[RPBE//r²SCAN+rVV10] ZnF2(110) with an extra ZnF2 formula unit, reaction Zn* + F* + HCl(g) → ZnCl* + HF(g) at the added Zn atom (originally bonded to 5 F), 1.65 nm² surface cell (remark: not checked against measurements): reaction energy of ligand uptake = -0.33 eV
[r²SCAN] β-Ga2O3 (C2/m), interstitial oxygen (O_i), charge 0, at a 3-fold site of O, C1 symmetry, atom: the defect's O, with 1 O and 1 Ga as neighbours: O–O–Ga bond angle = 108 °
[LAK + Boltzmann transport with a constant mean free path] fcc Ir, relaxed using the r2SCAN functional (remark: not checked against measurements): transverse ordinary magnetoresistance Δρ/ρ0 (three-axis mean, B × mean free path = 100 T·nm) = 0.39 %, transverse ordinary magnetoresistance Δρ/ρ0 (three-axis mean, B × mean free path = 1000 T·nm) = 15 %, ordinary (orbital) longitudinal magnetoresistance averaged over three axes at a field–mean-free-path product of 100 T nm = 0.15 %, ordinary (orbital) longitudinal magnetoresistance averaged over three axes at a field–mean-free-path product of 1000 T nm = 5.8 %
[harmonic transition-state theory on RPBE//rev-vdW-DF2] decomposition of adsorbed CCN to adsorbed CN and adsorbed atomic carbon on Si-terminated CoSi2(111) (remark: the surface itself rearranges): log10 of the reverse rate constant in s⁻¹ at 300 °C, per site at unit coverages = 8.9
[optB88-vdW//rev-vdW-DF2] the reaction cyclo[CH2CH2CH2CHCH2CH2CHCH]* → cod* + H* on Al-terminated θ-CuAl2(001), cod: 1,5-cyclooctadiene (remark: the same calculation in rev-vdW-DF2 missed its lab check; the surface itself rearranges): barrier height from the adsorbed reactant to the transition state = 1.12 eV
[transition-state theory on r²SCAN+rVV10 with PBEsol's prefactor] single Ru adatom on the W(211) surface (remark: this method missed its lab check on barriers; the program warned about an electronic state; the slab's magnetism may be an artefact): per-path rate constant for hopping in the direction with the second-lowest barrier at 25 °C = 3.9e-19 s⁻¹, per-path rate constant for hopping in the direction with the second-lowest barrier at 100 °C = 5.6e-13 s⁻¹, per-path rate constant for hopping in the direction with the second-lowest barrier at 250 °C = 5.7e-06 s⁻¹, per-path rate constant for hopping in the direction with the second-lowest barrier at 400 °C = 0.044 s⁻¹
[r²SCAN+rVV10] La_Hf–V_O pair at the 180° domain wall lying in the (100) plane of the polar o-phase (Pca2₁) of HfO2, same tetragonal distortion in both domains, no polar-layer offset, q = +1, complex at nonpolar parent coordinates (0, 0, 0) and (0.25, -0.25, -0.25), 3-coordinate O site, 51 Å² of DW per complex, DW motion without O leaving its cation tetrahedron (remark: not checked against measurements; depends on the cell's width): intrinsic domain-wall motion barrier (no defect) for the same wall area = 0.308 eV
[transition-state theory on HSE06-D3(BJ)//r²SCAN+rVV10] OH-terminated amorphous HfO2 (6.7 OH nm⁻²), tricarbonyl(trimethylenemethane)ruthenium adsorbed on a full inhibitor layer of (dimethylamino)trimethylsilane (bound by SiMe3(NMe2) + H* → SiC3H9* + C2H7N; 2.5 per nm²), supercell area 1.19 nm², p_gas = 10 Pa (remark: not checked against measurements; one patch of a glass that a learned potential made; with estimated vibrations): log10 of the equilibrium fractional coverage by the intact molecule at 250 °C, ignoring reactions = -7.0